DFT results

formula	symmetry	case	method	remark	activation energy for migration in the (001) plane neglecting zero-point energy [eV]	zero-point-corrected activation energy for migration in the (001) plane [eV]
TiTaN2	I41/amd	H migration by the interstitial mechanism	r2SCAN	not checked against measurements; the real crystal is probably full of vacancies, unlike this ideal one; by separate channels that join only at a higher energy	0.79	0.68